Computed values

- YPtGe (Pnma), (101) surface, ending in Y2PtGe over Pt: r2SCAN surface energy per unit area 1.18 J m-2
- LaSiAs₃ (#33), (0 1 0) slab, outermost layer As, subsurface Si₂As: r2SCAN surface energy per unit area 0.74 J m-2
- Sm₉Ga₄ (#87), (0 0 1) slab, outermost layer Sm₉Ga₄, subsurface Sm₉Ga₄: r2SCAN surface energy per unit area 1.05 J m-2
- Ba₂YAlO₅ (#14), (0 0 1) slab, outermost layer O, subsurface O and Ba: r2SCAN surface energy per unit area 0.95 J m-2
- Mg₂Sn₂AsP₃ (#5), (0 0 1) slab, outermost layer a half-occupied layer of As, subsurface Mg: r2SCAN+rVV10 surface energy per unit area 0.93 J m-2
- TlAgO₂ (#166), (01-12) slab, outermost layer O, subsurface TlAg: r2SCAN surface energy per unit area 0.53 J m-2
- Zn₂TeS (#8), (0 1 0) slab, outermost layer Zn₂TeS, subsurface Zn₂TeS: r2SCAN surface energy per unit area 0.33 J m-2
- GaAl₃Sb₄ (#215), (1 0 0) slab, outermost layer a half-occupied layer of GaAl, subsurface 2 Sb: r2SCAN+rVV10 surface energy per unit area 1.01 J m-2
- Ag2VO2(PO4) (C2/m), (20-1) surface, ending in Ag2O over 3 O: r2SCAN surface energy per unit area 0.36 J m-2
- BaPd₂Se₄ (#11), (2 0 1) slab, outermost layer 3 Se, subsurface BaPdSe: r2SCAN+rVV10 surface energy per unit area 0.81 J m-2
- Ba₂VSe₄ (#11), (1 0 -1) slab, outermost layer Ba, subsurface Se: r2SCAN+rVV10 surface energy per unit area 0.39 J m-2
- NdPt (#62), (1 0 0) slab, outermost layer Nd, subsurface Pt: r2SCAN surface energy per unit area 1.29 J m-2
- Ti₂Te₃ (#11), (1 0 -2) slab, outermost layer Te, subsurface Te, Ti and Ti: r2SCAN+rVV10 surface energy per unit area 0.53 J m-2
- hexagonal BaFeO₃, (0001) slab, outermost layer a half-occupied layer of Fe, subsurface 3 O: r2SCAN surface energy per unit area 1.11 J m-2
- CrBr2 (C2/m), (100) surface, ending in Br over Cr: r2SCAN+U+rVV10 surface energy per unit area 0.22 J m-2
- FeCrO3 (R-3), (01-12) surface, ending in 2 O over Fe: r2SCAN+U surface energy per unit area 1.48 J m-2
- KSb₄F₁₃ (#82), (1 0 0) slab, outermost layer F, subsurface Sb, F, F, F, F and F: r2SCAN surface energy per unit area 0.24 J m-2
- V₈O₁₅ (#2), (0 1 1) slab, outermost layer O, subsurface O, O, 2 O and V: r2SCAN surface energy per unit area 1.11 J m-2
- ZnSnAsP (I212121), (001) surface, ending in half a plane of As over Sn: r2SCAN surface energy per unit area 0.74 J m-2
- SrMg (Pm-3m), (110) surface, ending in SrMg over SrMg: r2SCAN surface energy per unit area 0.52 J m-2
- Rh₂MoO₆ (#136), (1 0 0) slab, outermost layer 3 O, subsurface Rh₂Mo: r2SCAN surface energy per unit area 1.41 J m-2
- Zn₂SnSe₄ (#121), (1 0 0) slab, outermost layer 2 Se, subsurface Zn₂Sn: r2SCAN+rVV10 surface energy per unit area 0.51 J m-2
- Ta₃Si₂ (#127), (1 1 0) slab, outermost layer a half-occupied layer of Ta₂Si₂, subsurface Si: r2SCAN surface energy per unit area 2.54 J m-2
- Rh₃PdIn₄ (#166), (0001) slab, outermost layer a half-occupied layer of Pd, subsurface In: r2SCAN surface energy per unit area 1.12 J m-2
- Y2GeO5 (C2/c), (10-1) surface, ending in O over O and Y: r2SCAN surface energy per unit area 1.04 J m-2
- SrRh2Ge2 (I4/mmm), (001) surface, ending in half a plane of Sr over Ge: r2SCAN surface energy per unit area 0.97 J m-2
- ErPS (Pnma), (001) surface, ending in 2 S over Er: r2SCAN surface energy per unit area 0.53 J m-2
- WMoSe₄ (#164), (0001) slab, outermost layer Se, subsurface W, Se, Se and Mo: r2SCAN+rVV10 surface energy per unit area 0.20 J m-2
- TlLuSe₂ (#166), (0001) slab, outermost layer a half-occupied layer of Tl, subsurface Se: r2SCAN+rVV10 surface energy per unit area 0.34 J m-2
- TlCl2 (I41/a), (001) surface, ending in Cl over Tl: r2SCAN+rVV10 surface energy per unit area 0.19 J m-2
- Ge₂SiS₄ (#14), (0 1 0) slab, outermost layer S, subsurface 2 S: r2SCAN+rVV10 surface energy per unit area 0.18 J m-2
- YTiGe (#139), (1 0 3) slab, outermost layer a half-occupied layer of Ti, subsurface Ge: r2SCAN surface energy per unit area 1.71 J m-2